DFT results

underdense amorphous InGaZnO4 of density 4.75 g/cm³, O atom (bonded to 1 In and 2 Zn; 3.29 Å from the defect) at an O vacancy holding two H (charge 0; as two H on metals; the missing O was bonded to 2 In and 1 Ga; nearest metals Ga at 1.9 Å, In at 2.3 Å, In at 2.3 Å, In at 3.5 Å and Zn at 4.0 Å) by r2SCAN (remark: such values missed their lab check; a learned potential made the glass) => C_Q(¹⁷O) 2.93 MHz, η_Q 0.41
amorphous phase of In-Ga-Zn-O with 10:1:1 cation stoichiometry, O atom (bonded to 3 In and 1 Ga at 1.91 to 2.47 Å), defect-free, quenched sample 2 by HSE06 on r2SCAN geometries (remark: such values missed their lab check; a learned potential made the glass) => C_Q(¹⁷O) 2.45 MHz